DFT results

LAK on r²SCAN geometries run on amorphous InGaZnO4 of low density (5.24 g/cm³), In atom (bonded to 6 O; 3.66 Å from the defect) at interstitial H (charge -1; as H on metal; nearest metals In at 1.8 Å, In at 1.9 Å, Zn at 2.6 Å, Ga at 2.8 Å and In at 3.4 Å) (remark: such values missed their lab check, which had only other elements; a learned potential made the glass; usually not the lowest form at this charge; includes a lasting rearrangement of the glass; the sign means little, as η is near 1) finished: ¹¹⁵In quadrupole coupling C_Q (eQV_zz/h) = -245 MHz